First-principles data

[DFT-r2SCAN] cubic Laves phase NdIr2, iridium-193 Mössbauer spectra: quadrupole splitting ΔE_Q of Ir = -3.46 mm/s, V_zz at the Ir nucleus = -22.4 ×10²¹ V/m², EFG asymmetry parameter η at the Ir site = 0.00
[DFT-r2SCAN] Hf4AgAuN2 [Amm2]: V_zz at the Au nucleus = 29.9 ×10²¹ V/m², EFG asymmetry parameter η at the Au site = 0.11, magnitude of the Au quadrupole coupling constant = 396 MHz, highest nuclear quadrupole resonance frequency of gold = 198 MHz
[r2SCAN+SOC] tetragonal VPd15Bi4 [P4/mmm, no. 123]: m_orb(V) for M ∥ c = 0.019 μB, orbital moment μ_L of V with magnetisation parallel to [110] = 0.040 μB
[DFT-r2SCAN] tetragonal LaPtAuIn2 [P4/nmm, no. 129], gold-197 Mössbauer spectra: quadrupole splitting ΔE_Q of Au = -0.58 mm/s, V_zz at the Au nucleus = -5.50 ×10²¹ V/m², EFG asymmetry parameter η at the Au site = 0.00
[DFT-r2SCAN] Ni2In on an AlAs(110) substrate: interface energy E_int = 0.81 J m-2
[r2SCAN+U] tetragonal Sr2MnMoO6 [I4/m, no. 87]: rms vibrational amplitude of strontium along a single axis at T = 0 K = 0.041 Å, rms vibrational amplitude of manganese along a single axis at T = 0 K = 0.037 Å, rms vibrational amplitude of molybdenum along a single axis at T = 0 K = 0.031 Å, rms vibrational amplitude of oxygen along a single axis at T = 0 K = 0.061 Å
[r2SCAN+SOC] tetragonal Ti2FeIn [P4/mmm, no. 123]: m_orb(Ti) for M ∥ c = -0.020 μB, m_orb(Fe) for M ∥ c = 0.031 μB, orbital moment per Ti atom (M ∥ a) = -0.019 μB, orbital moment per Fe atom (M ∥ a) = 0.037 μB
[DFT-r2SCAN] LaYPtAu [Amm2]: V_zz at the Pt nucleus = -26.6 ×10²¹ V/m², EFG asymmetry parameter η at the Pt site = 0.55, V_zz at the Au nucleus = 20.2 ×10²¹ V/m², EFG asymmetry parameter η at the Au site = 0.19, magnitude of the Au quadrupole coupling constant = 267 MHz, highest nuclear quadrupole resonance frequency of gold = 134 MHz
[DFT-r2SCAN] Zr2RuAu [P4/mmm]: magnitude of the Zr quadrupole coupling constant = 0.522 MHz, highest nuclear quadrupole resonance frequency of zirconium = 0.157 MHz, V_zz at the Ru nucleus = 1.12 ×10²¹ V/m²
[r2SCAN with HSE06 band edges] alpha-cristobalite GeO2 [P41212], Sb on Ge's site, in the growth that favours it most: formation energy (charge +1, Fermi level at VBM) = -1.57 eV, formation energy (charge 0, Fermi level at VBM) = 2.09 eV, formation energy (charge -1, Fermi level at VBM) = 5.91 eV
[r2SCAN with HSE06 band edges] rhombohedral Ba6SnNb4O18 [R-3m, no. 166], Nb_Sn (remark: further charges may be stable): trap level E_t − E_v (+/0) = 3.98 eV, trap depth E_c − E_t (+/0) = 0.78 eV
[DFT-r2SCAN] HfTiMoAu [P4mm], 197Au Mössbauer spectrum: quadrupole splitting ΔE_Q of Au = -2.67 mm/s, V_zz at the Au nucleus = -25.2 ×10²¹ V/m², EFG asymmetry parameter η at the Au site = 0.00
[DFT-r2SCAN] rhombohedral Sr2CaPdPt6B2 [R-3m, no. 166]: V_zz at the Pt nucleus = -21.5 ×10²¹ V/m², EFG asymmetry parameter η at the Pt site = 0.41, V_zz at the B nucleus = -0.29 ×10²¹ V/m², magnitude of the B quadrupole coupling constant = 0.285 MHz, highest nuclear quadrupole resonance frequency of boron = 0.142 MHz
[r2SCAN+SOC] tetragonal Fe2CoCuN [P4/mmm, no. 123]: m_orb(Cu) for M ∥ c = 0.011 μB, orbital moment per Fe atom (M ∥ a) = 0.066 μB
[DFT-r2SCAN] Li2ZnNpF8 [Cmmm]: E_coh = 4.63 eV/atom, crystallographic density D_x = 5.25 g/cm^3
[DFT-r2SCAN] cubic Ti6ZnSb [Pm-3, no. 200]: Fermi-level DOS including spin-orbit effects = 0.94 per eV per atom
[r2SCAN+SOC] tetragonal Zr3MnRh2 [P4/mmm, no. 123]: magnetic anisotropy energy density = 0.20 MJ/m³, E_MAE = 0.13 meV per magnetic atom
[r2SCAN+SOC] tetragonal Rb2KMnF6 [I4/m, no. 87]: orbital moment per Mn atom (M ∥ a) = -0.004 μB
[r2SCAN+U] cubic Mg6CrO8 [Fm-3m, no. 225]: Curie point T_c = 3.5 K, mean-field critical temperature = 5.9 K, Curie–Weiss temperature = 5.9 K, magnon band width = 4.1 meV, spin-wave stiffness = 3.8 meV Å², micromagnetic exchange stiffness = 0.02 pJ/m
[DFT-r2SCAN] tetragonal CoAuAl2 [P4/mmm, no. 123]: magnitude of the Au quadrupole coupling constant = 159 MHz, highest nuclear quadrupole resonance frequency of gold = 79.7 MHz
[r2SCAN+SOC] orthorhombic ScInS3 [Cmc21, no. 36]: relaxation-time-normalized electrical conductivity of the undoped crystal at 900 K = 4.1e-05 ×10¹⁸ per Ω m s
[DFT-r2SCAN] orthorhombic Y2AuIn3 [Pmm2, no. 25]: V_zz at the Au nucleus = 31.7 ×10²¹ V/m², EFG asymmetry parameter η at the Au site = 0.17, magnitude of the Au quadrupole coupling constant = 419 MHz, highest nuclear quadrupole resonance frequency of gold = 210 MHz
[DFT-r2SCAN] monoclinic Pd2Cu2Ag2Au [C2/m, no. 12]: magnitude of the Au quadrupole coupling constant = 116 MHz, highest nuclear quadrupole resonance frequency of gold = 58.0 MHz
[HSE06+SOC] orthorhombic SrZrSe3 [Pnma, no. 62]: undoped Seebeck coefficient α at 300 K (scattering rate ∝ DOS) = 505 μV K⁻¹